crystal	symmetry	case	theory	work function [eV]
MnCo$_4$ intermetallic	I4/m	(110) facet, 7.7 Å slab	BEEF-vdW	4.58